Computed values

When a surface Ir atom (bonded to 9 Ir, and to Cr of the adsorbate; level with the adsorbate-free surface's top heavy atom; one of 2 alike) beside reacted Cr(CO)6 (split into C4CrO4 (on Ir) and 2 × CO (on Ir)) on bare Ir(111) (coverage 0.98 per nm²) is calculated with r2SCAN+rVV10 (remark: other products may be lower), the shortest Ir–Ir bond length is 2.68 Å, the longest Ir–Ir bond length is 2.74 Å and the surface–adsorbate Ir–Cr bond length is 2.80 Å.